First-principles data

We ran r2SCAN on an O atom (bonded to 1 Ga and 2 Zn; 2.66 Å from the defect) at interstitial H (charge -1; as a hydroxyl; nearest metals Zn at 2.6 Å, In at 2.7 Å, Ga at 2.7 Å, Zn at 2.8 Å and Ga at 2.9 Å) in a-InGaZnO4 (low density, 4.75 g/cc) (remark: such values missed their lab check; a learned potential made the glass; metals trap two of the electrons, and in HSE06 such forms are almost never as stable as charge +1; includes a lasting rearrangement of the glass; the sign means little, as η is near 1) and found that its quadrupole coupling C_Q of ¹⁷O is -3.98 MHz and its field-gradient asymmetry η is 0.96.
When an ordered monolayer of the phosphonic acid C10H6F17O3P (R-PO(OH)2 → RPO3H* + H*, R = 1H,1H,2H,2H-perfluorodecyl, H* on a surface anion) on α-Al2O3 (surface orientation (0001), no adsorbates) is calculated with BEEF-vdW on rev-vdW-DF2 geometries (remark: not checked against measurements; a small difference, which magnifies errors; at one density or more, protons moved, so the layer isn't quite the equation's product; at one density or more, includes a rearrangement of the surface), the reaction energy per added molecule (on going from 2.04 to 2.56 per nm², negative if favourable) is -4.6 eV and the reaction energy per added molecule (on going from 2.56 to 3.41 per nm², negative if favourable) is -1.0 eV.
We ran PBE0-D3(BJ)//ωB97X-D3(BJ) on the gas-phase dissociative ionization e⁻ + Zr(OtBu)3 → Zr(OtBu)2 + OtBu⁺ (rearranged) + 2 e⁻ (remark: not checked against measurements) and found that its thermochemical threshold energy at 0 K is 11.08 eV.
When tricarbonyl(2,3-dimethylbutadiene)ruthenium adsorbed on bare Ru(0001) (molecular adsorbate, areal density 0.99 nm⁻²) is calculated with rev-vdW-DF2 (remark: the same calculation in r2SCAN+rVV10 missed its lab check; at best metastable, as a reacted form is lower in r2SCAN+rVV10), the adsorption energy (negative if bound) is -3.60 eV.
We ran HISS on an O vacancy near the interface of SiO2 on the polar faces of 4H-SiC (0.7 Å into the amorphous SiO2 from interface 2, the C face, (000-1), of 4H-SiC against SiO2, at a site bonded to 1 C + 1 Si, Fermi level at the VBM of 4H-SiC, against O2 molecules) (remark: one site in one model; the defect moves or rebonds away from this site; not checked against measurements) and found that its formation energy (charge -2) is 11.48 eV.
We ran r2SCAN+rVV10 on the reaction O-WF5* + ZnEt2 → O-WEtF4* + ZnEtF (ligand swap with a co-reactant; following O-H* + WF6 → O-WF5* + HF; the grafted W is bonded to one O of the surface) on SiO2(101) surface (α-cristobalite) bearing 4.9 OH/nm² as single silanols (periodic surface cell, 1.63 nm²) (remark: not checked against measurements; a higher saddle may lie on the way) and found that its activation barrier (from the adsorbed state) is 0.50 eV, its transition-state energy (relative to the separated reactants) is -0.25 eV, its reverse barrier (from the adsorbed products) is 1.04 eV and its overall barrier (largest rise from any state to a later one, desorption included) is 1.73 eV.
We ran PBEsol on the band of the antisymmetric N-H stretch of NH2 bonded to Hf and Si (mixed with the N-H stretch of weakly hydrogen-bonded NH bonded to two Si; one mode per cell) at the reacting site after the step N-H* + Hf(NEtMe)4 → N-Hf(NEtMe)3* + HNEtMe on β-Si3N4(0001) with NH2 and NH coverages of 6.0 and 6.0 nm⁻² (supercell cross-section 1.5 nm²) (remark: not checked against measurements; the product may have lower forms; rough, from few k-points) and found that its infrared intensity (per cell, summed over both in-plane directions) is 60 km/mol.
When polar orthorhombic (Pca21) Hf0.5Zr0.5O2 with Sc on 6.25% of the cation sites and Ta on 6.25% of the cation sites (stress-free, one quasi-random Hf14Zr14Sc2Ta2O64 cell, single domain, axis 1 the long one and 3 along the polarization as counted from fluorite) is calculated with r2SCAN+rVV10 (remark: not checked against measurements), the piezoelectric constant d33 is -2.3 pm/V, the piezoelectric constant d31 is -3.0 pm/V, the piezoelectric constant d32 is -2.3 pm/V, the piezoelectric constant d15 is -3.0 pm/V, the piezoelectric constant d24 is 7.4 pm/V and the piezoelectric constant d33,f of a clamped film (along c) is -3.87 pm/V.
We ran transition-state theory on r2SCAN+rVV10 on the reaction [O]* + Ru(tmm)(CO)3 → [O]Ru(tmm)(CO)2* + CO (Ru(tmm)(CO)3 = tricarbonyl(trimethylenemethane)ruthenium) at a full inhibitor layer of acetic acid (bound by AcOH → C2H3O* + O* + ½ H2; 3.9 per nm²), less one molecule per cell, on bare Mo(110) surface (cell footprint 1.54 nm², gas pressure set to 10 Pa) (remark: not checked against measurements; with estimated vibrations) and found that its Arrhenius activation energy of desorption of the gaseous product (250 °C) is 1.98 eV, its log10 of the prefactor of desorption of the gaseous product in s⁻¹ (250 °C) is 16.4 and its log10 of the rate constant of desorption of the gaseous product in s⁻¹ (250 °C) is -2.7.
We ran optB88-vdW//rev-vdW-DF2 on CH3NH* → CH3* + NH* on Si-terminated PtSi(011) (b < a < c) (remark: the same calculation in rev-vdW-DF2 missed its lab check) and found that its activation barrier from the adsorbed reactant is 2.68 eV.
We ran r2SCAN ΔSCF on the complex formed by C at the O position and C at the O position (C_O–C_O) in monoclinic HfO2 (space group P2_1/c) (charge 0, on the O site with 4 Hf at 2.14 to 2.25 Å and the O site with 3 Hf at 2.04 to 2.14 Å, atom: Hf with 5 O at 2.02 to 2.42 Å and 2 C at 2.14 to 2.18 Å, 2.1 Å from the defect) (remark: such values missed their lab check, which had only other elements; the frozen core may make Hf's shifts 10 to 20% too large) and found that its core-level Hf 4f binding-energy shift (relative to the perfect crystal) is -1.34 eV, its initial-state part of the Hf 4f shift (relative to the perfect crystal) is -1.02 eV and its final-state (screening) part of the Hf 4f shift (relative to the perfect crystal) is -0.32 eV.
We ran r2SCAN+rVV10//rev-vdW-DF2 on the reaction TiCpCl* → TiCl* + (Cp)* on Si-terminated C54-TiSi2(111) precovered with 8.8 Si per nm² (cell cross-section 1.36 nm^2) (remark: the same calculation in rev-vdW-DF2 missed its lab check on clean surfaces' barriers; the saddle is mainly another motion than the bond's breaking) and found that its activation barrier from the adsorbed reactant is 1.35 eV and its reverse activation barrier from the separately adsorbed products is 0.65 eV.
We ran r2SCAN+rVV10 on the (100) surface of rutile (P42/mnm) TiO2 (bare, lowest termination found) (remark: not checked against measurements) and found that its surface energy is 1.17 J/m².
When a surface Si atom (bonded to 3 Si, and to Si of the adsorbate; level with the adsorbate-free surface's top heavy atom) beside the adsorbed product of the step Si-H* + SiH2(NEt2)2 → Si-SiH2(NEt2)* + HNEt2 on H-terminated Si(100)-(2×1) (one H per dimer atom) (0.85 nm⁻² coverage) is calculated with HSE06 ΔSCF on r2SCAN+rVV10 geometries (remark: its lab check passed, but had no case like this; the product may have lower forms), the core-level Si 2p3/2 binding energy (from the vacuum level of the adsorbate-free surface, calibrated to one measured line) is 103.83 eV and the core-level Si 2p3/2 binding-energy shift (relative to the substrate's own line) is -0.08 eV.
When the O atom (of those within 4 Å) whose 1s level changes most at an O vacancy (charge +2) in amorphous InGaZnO_x (In/Ga/Zn molar ratio 2/1/2) is calculated with r2SCAN with a full core hole (remark: such values missed their lab check; a learned potential made the glass; some sites include a lasting rearrangement of the glass), the onset of the O K-edge absorption (where the cross-section reaches 0.25 Mb, with 1 eV broadening, calibrated to ZnO's measured peak, mean over 16 sites) is 531.60 eV, the onset of the O K-edge absorption (where the cross-section reaches 0.25 Mb, with 1 eV broadening, calibrated to ZnO's measured peak, lowest of 16 sites) is 530.20 eV, the onset of the O K-edge absorption (where the cross-section reaches 0.25 Mb, with 1 eV broadening, calibrated to ZnO's measured peak, highest of 16 sites) is 532.36 eV, the scatter (1σ) of the onset of the O K-edge absorption (over 16 sites) is 0.55 eV, the centroid of the O K-edge absorption (over 528 to 548 eV, with 1 eV broadening, calibrated to ZnO's measured peak, mean over 16 sites) is 538.42 eV and the centroid of the O K-edge absorption (over 528 to 548 eV, with 1 eV broadening, calibrated to ZnO's measured peak, lowest of 16 sites) is 538.09 eV.
We ran rev-vdW-DF2 on H loss from cyclo[CH(O)CHCHCHCHCH]* to the surface, giving cyclo[CCHCH(O)CHCHCH]* + H*, on Ir(111) (remark: this method missed its lab check) and found that its activation barrier from the adsorbed reactant is 1.03 eV.
We ran scalar-relativistic Hartree-Fock on an isolated neutral He–F atom pair (zero of energy at infinitely separated atoms, lowest electronic state obtained) (remark: not checked against measurements) and found that its interaction energy (1.2 Å apart) is 2.977 eV, its interaction energy (1.3 Å apart) is 2.008 eV, its interaction energy (1.4 Å apart) is 1.343 eV, its interaction energy (1.5 Å apart) is 0.891 eV, its interaction energy (1.6 Å apart) is 0.587 eV and its interaction energy (1.8 Å apart) is 0.250 eV.
When polar orthorhombic (Pca21) Hf0.5Zr0.5O2 with Bi on 12.5% of the cation sites and compensating vacancies on 3.12% of the O sites (stress-free, one quasi-random Hf14Zr14Bi4O62 cell) is calculated with r2SCAN+rVV10 (remark: not checked against measurements), the mean optical permittivity is 5.07.
We ran RPBE//r2SCAN+rVV10 on the etch step (*Ge)SiHF2 + HF(g) → *GeH + SiHF3(g) (HF breaking the last Si-Ge back bond) on Ge(111), with one H on each top Ge atom (1.25 nm² cell) (remark: not checked against measurements) and found that its adsorption energy before reaction (negative if bound) is -0.01 eV, its reaction energy (from the separated reactants to the separated products) is -1.34 eV, its reaction energy (from the separated reactants to the adsorbed products, before desorption) is -1.18 eV and its desorption energy of the gaseous product is -0.16 eV.
We ran r2SCAN on Mo on the Si site at the coincidence interface between tetragonal MoSi2(110) and Ta-terminated TaN(0001) in the WC structure (most stable site, antisite density one per 0.71 nm², cells matched 4:9 at the surfaces, in-plane twist 0.1°, TaN strains 2.8% and 2.5%) (remark: an idealized interface, with no sites tried inside the TaN) and found that its shortest Mo-Si distance from the antisite atom is 2.56 Å, its shortest Mo-Ta distance from the antisite atom is 2.65 Å, its shortest Mo-Mo distance from the antisite atom is 2.68 Å, its Bader charge of the Mo antisite atom is 0.01 e, its Hirshfeld magnetic moment of the Mo antisite atom is 0.00 μB and its Voronoi volume of the Mo antisite atom is 14.8 Å³.
We ran r2SCAN on a Ga atom (with a share of the trapped electrons; neighbours O at 1.89, 1.92 and 1.92 Å; nearest metal Zn at 2.53 Å; 1.62 Å from the defect) at an O vacancy (charge 0; the missing O was bonded to 1 In, 1 Ga and 1 Zn; nearest metals Ga at 1.6 Å, Zn at 1.7 Å, In at 2.3 Å, In at 3.0 Å and Zn at 3.1 Å) in amorphous InGaZnO_x (In/Ga/Zn molar ratio 4/2/3) (remark: such values missed their lab check; a learned potential made the glass) and found that its quadrupole coupling C_Q of ⁷¹Ga is -16.9 MHz and its field-gradient asymmetry η is 0.75.
When the fcc Cu(111) / FeB-type TiSi(010) junction (listed from the bottom up, matched at 12:2 surface cells, strained by up to 0.7%, close-packed rows parallel) is calculated with r2SCAN (remark: an idealized interface), the interlayer spacing (between the lower Cu and the upper TiSi) is 2.03 Å, the shortest Cu-Si distance (between the lower Cu and the upper TiSi) is 2.26 Å and the shortest Cu-Ti distance (between the lower Cu and the upper TiSi) is 2.52 Å.
When an O atom (bonded to 4 In; 2.75 Å from the defect) at an O vacancy holding two H (charge +2; as one H on metal and a hydroxyl; the missing O was bonded to 4 In; nearest metals In at 2.1 Å, In at 2.2 Å, In at 2.3 Å, In at 2.3 Å and In at 3.4 Å) in amorphous InGaZnO_x (In/Ga/Zn molar ratio 10/1/1) is calculated with r2SCAN (remark: not checked against measurements; a learned potential made the glass; without the cell's charged background, about 0.2 eV higher per unit of positive charge; with the core hole its sign may differ), the initial-state O 1s binding-energy shift (relative to its element's mean in the defect-free film) is 0.34 eV and the initial-state O 1s binding-energy shift (relative to the same atom without the defect) is 0.34 eV.
When H_i near the m-HfO2(001)/a-SiO2 interface (3.4 Å into the amorphous SiO2 from interface 2, bonded to 1 O at charge +1, bonded to 1 Si at charge -1, Fermi level at the VBM of monoclinic HfO2, against H2 molecules) is calculated with HSE06 (remark: one site in one model; its depth differs with its charge; not checked against measurements), the formation energy (charge +1) is -3.11 eV.